Calculated properties

When the reaction N-H* + Ru(EtCp)2 → N-Ru(EtCp)* + EtCpH (Ru(EtCp)2 = bis(ethylcyclopentadienyl)ruthenium) at a full inhibitor layer of pivalic acid (bound by tBuCOOH + NH2* → C5H9O2* + NH3; 3.4 per nm²) on NH₂/NH-terminated amorphous Si₃N₄ (4.3 NH₂/nm², 4.3 NH/nm²) (1.16 nm² periodic slab, gas held at 10 Pa) is calculated with transition-state theory on ωB97M-V//r2SCAN+rVV10 (remark: not checked against measurements; a structure isn't fully relaxed; from a constrained structure, not a true saddle; its edge-sharing tetrahedra may be unusually reactive; one patch of a glass that a learned potential made; the final products' energy is unknown; the slab has a lower form; with estimated vibrations), the log10(net TOF / s⁻¹) at 150 °C, without competing reactions is -111.6, the log10(net TOF / s⁻¹) at 250 °C, without competing reactions is -90.6 and the log10(net TOF / s⁻¹) at 350 °C, without competing reactions is -76.2. When a Ga atom (bonded to 5 O; 3.47 Å from the defect) at an O vacancy (charge +2; the missing O was bonded to 1 In, 2 Ga and 1 Zn; nearest metals Ga at 2.2 Å, Ga at 2.2 Å, In at 2.3 Å, Zn at 2.7 Å and In at 3.3 Å) in InGaZnO₄ in the amorphous phase is calculated with r²SCAN (remark: not checked against measurements; a learned potential made the glass; without the cell's charged background, about 0.2 eV higher per unit of positive charge; with the core hole its sign may differ), the Ga 1s binding energy shift in the initial-state approximation, relative to the Ga mean in the pristine film is 0.31 eV and the initial-state Ga 1s core-level binding energy shift relative to the same atom in the defect-free structure is -0.02 eV. We ran PBE0-D3(BJ)/SMD//B3LYP-D4 on the aqueous cleavage of the Ge-O bond of GeH3-OH by H3PO4 (3 further explicit waters, etchant at 1 mol/L, associative path) (remark: this method missed its lab check; a structure keeps a stray imaginary mode) and found that its G(product complex) − G(separated reactants) at 25 °C is -7.9 kJ mol⁻¹. When substitutional carbon paired with interstitial nitrogen in diamond cubic silicon [Fd3̄m] (charge +1, Cs symmetry, local vibrational mode: the highest of 5, mainly a stretch of Si-N) is calculated with HSE06 at r2SCAN's lattice, the harmonic mode frequency ω (64-site supercell, Brillouin zone sampled at one point) is 904 cm-1.